## bixbyite In2O3 in Ia-3, Zr on In's site next to interstitial O, charge 0, spin 1/2, on the In site with 6 O at a mean 2.19 Å, about C1 symmetry, nucleus: In with 6 O at 2.09 to 2.22 Å, 3.8 Å from the atom with the most spin
DD-PBE0 on HSE06 geometries results
remark: this charge is never the stable one; the isotropic part lacks core polarization
isotropic part of the ¹¹⁵In hyperfine interaction: -41.1 MHz
¹¹⁵In anisotropic HF coupling A_aniso (A∥ = A_iso + 2A_aniso): 3.08 MHz